Calculated properties

NbTa<sub>3</sub>O<sub>10</sub> (Pm, #6) by PBE0@PBE → calculated VBM–CBM gap 4.44 eV
SiGe (P-6m2), -0.5% biaxial strain in the (10-10) plane by GGA-PBEsol → minimum optical phonon frequency ω<sub>min</sub> at the Γ point (imaginary modes negative) 63.32 cm^-1